With PET-OMat-S (machine-learned potential), we obtain for FeAl<sub>2</sub>F<sub>9</sub> in P-3m1 (biaxial ε<sub>∥</sub> = -1%, (0001) plane) an energy relative to the unstrained cell of 1.343 meV/atom and a mean in-plane stress, positive in tension of -1.681 GPa.